Simulation summary

CoTi3Si4 (Pm) by DFT (PBEsol) → mean distance from the Co site to its 7 nearest neighbours 2.449 Å